{"formula": "orthorhombic CoNiB2 (cobalt nickel boride)", "sg": "Amm2", "case": "V_{Co}^{0}, 24-atom cell, μi = μi(pure element)", "xc": "MACE-MPA-0 (machine-learned potential)", "defect formation energy [eV]": 1.33}
{"formula": "Ge2Sb2Se5", "case": "neutral Se vacancy (next to 3 Ge and 3 Sb) in a sheet, 36-atom cell, from the pure elements", "xc": "DFT (r2SCAN)", "defect formation energy [eV]": 1.97}
{"formula": "monoclinic F2Fe2O8STe", "sg": "C2", "xc": "PBE0", "remark": "not the ground state; doubtful: it includes the strain energy of another functional's geometry", "energy of mixing ΔE_mix (reference states: FeTeO4F and FeSO4F, both in space group C2/c) [meV per atom]": 15.29}
{"formula": "orthorhombic PdSe2(100) surface", "case": "6.3 Å thick layer", "xc": "PET-MAD-S 1.6 (machine-learned potential)", "specific surface energy [J/m^2]": 0.23}